{"formula": "VNi₂P₂", "sg": "P3̄m1", "xc": "r²SCAN", "formation energy [eV per atom]": -0.63}
{"formula": "NaCaFe₂Cl₈", "sg": "P1̄", "xc": "r2SCAN+U+rVV10", "formation energy [eV per atom]": -1.57}
{"formula": "La12Co6Sb", "sg": "Im-3", "xc": "r²SCAN", "formation energy [eV per atom]": -0.15}
{"formula": "AgScSn2Te4", "sg": "P2/m", "xc": "r2SCAN+rVV10", "formation energy [eV per atom]": -0.54}
{"formula": "Ca2In5Sn", "sg": "Pbam", "xc": "r²SCAN", "formation energy [eV per atom]": -0.41}
{"formula": "Na₃Li₃CoCl₈", "sg": "R3̄m", "xc": "r2SCAN+U", "formation energy [eV per atom]": -1.86}
{"formula": "TaNbGaC", "sg": "P6₃mc", "xc": "r²SCAN", "formation energy [eV per atom]": -0.59}
{"formula": "Y₂Fe₂Sn₂C", "sg": "C2/m", "xc": "r²SCAN", "formation energy [eV per atom]": -0.42}
{"formula": "Sr2CdBiAs", "sg": "Cmc21", "xc": "r2SCAN+rVV10", "formation energy [eV per atom]": -1.01}
{"formula": "Sr₂BiZrO₆", "sg": "P2₁/c", "xc": "r²SCAN", "formation energy [eV per atom]": -2.74}
{"formula": "Ba2YCr2F11", "sg": "P32", "xc": "r2SCAN+U", "formation energy [eV per atom]": -3.68}
{"formula": "SrIr2Sb2", "sg": "P4/nmm", "xc": "r²SCAN", "formation energy [eV per atom]": -0.58}
{"formula": "Ba₂Ag", "sg": "C2/m", "xc": "r²SCAN", "formation energy [eV per atom]": -0.17}
{"formula": "ordered Cs₀.₇₅Rb₀.₂₅Br", "sg": "Cmmm", "xc": "r2SCAN+rVV10", "formation energy [eV per atom]": -2.00}
{"formula": "Ge₂Br₃F", "sg": "C2/m", "xc": "r2SCAN+rVV10", "formation energy [eV per atom]": -0.91}
{"formula": "FeZn3", "sg": "P4/mmm", "xc": "r²SCAN", "formation energy [eV per atom]": 0.00}
{"formula": "Mg2NbPt3Bi3", "sg": "Cc", "xc": "r²SCAN", "formation energy [eV per atom]": -0.52}
{"formula": "(NH₄)₂CO₃·H₂O", "sg": "Pnma", "xc": "r2SCAN+rVV10", "formation energy [eV per atom]": -0.85}
{"formula": "Y₂Rh₆Si", "sg": "Fm3̄m", "xc": "r²SCAN", "formation energy [eV per atom]": -0.79}
{"formula": "La₄RhPt₃", "sg": "Pmm2", "xc": "r²SCAN", "formation energy [eV per atom]": -1.15}
{"formula": "C₁₀H₆Br₂Cl₂CuI₂N₂", "sg": "C2/c", "xc": "r2SCAN+rVV10", "formation energy [eV per atom]": -0.01}
{"formula": "Sr₂VH₆", "sg": "Fm3̄m", "xc": "r²SCAN", "formation energy [eV per atom]": -0.57}
{"formula": "Ta₂NbMoB₄", "sg": "Amm2", "xc": "r²SCAN", "formation energy [eV per atom]": -0.79}
{"formula": "CsMg₂P₃O₁₀", "sg": "Pbcn", "xc": "r²SCAN", "formation energy [eV per atom]": -2.68}
{"formula": "alpha-dicalcium silicate hydrate (Ca₂SiO₃(OH)₂)", "xc": "r²SCAN", "formation energy [eV per atom]": -2.65}
{"formula": "Ag8InGa2", "sg": "C2/m", "xc": "r²SCAN", "formation energy [eV per atom]": -0.01}
{"formula": "C10H18O4", "sg": "P21/c", "xc": "r2SCAN+rVV10", "formation energy [eV per atom]": -0.42}
{"formula": "beta-quartz GeO₂", "xc": "r²SCAN", "formation energy [eV per atom]": -1.68, "measured": "GeO2 (phase not stated): formation enthalpy = -2.004 eV/atom (298 K)"}
{"formula": "K₂CeCdS₄", "sg": "P2/m", "xc": "r2SCAN+rVV10", "formation energy [eV per atom]": -1.56}
{"formula": "CaAu₄Ga₂", "sg": "I4/mmm", "xc": "r²SCAN", "formation energy [eV per atom]": -0.43}
{"formula": "C₆H₄N₂O₇U", "sg": "P2₁2₁2₁", "xc": "r2SCAN+rVV10", "formation energy [eV per atom]": -1.06}
{"formula": "Sr₂CuAu", "sg": "P2₁/m", "xc": "r²SCAN", "formation energy [eV per atom]": -0.44}